Task: estimate the scalar-relativistic r²SCAN result for a two-atom system of uncharged Kr and Hg in free space (lowest electronic state found).
Answer: highest occupied orbital energy (2.4 Å apart) -5.64 eV, highest occupied orbital energy (2.6 Å apart) -6.03 eV, highest occupied orbital energy (2.8 Å apart) -6.34 eV, highest occupied orbital energy (3 Å apart) -6.56 eV, highest occupied orbital energy (3.25 Å apart) -6.75 eV and highest occupied orbital energy (3.5 Å apart) -6.87 eV

Q: What does r²SCAN ΔSCF on r²SCAN+rVV10 geometries give for a C atom (bonded to 3 H and C; one of 6 alike) of gaseous tris(acetylacetonato)iridium (Ir(acac)3) (isolated molecule) (remark: its lab check passed, but lacked some of these elements)?
A: The core-level C 1s binding energy (from the vacuum level, calibrated to one measured line) is 290.35 eV, the core-level C 1s binding-energy shift (relative to C bonded to 4 H in gaseous CH4) is -0.49 eV, the initial-state part of the C 1s shift (relative to C bonded to 4 H in gaseous CH4) is 0.48 eV and the final-state (screening) part of the C 1s shift (relative to C bonded to 4 H in gaseous CH4) is -0.97 eV.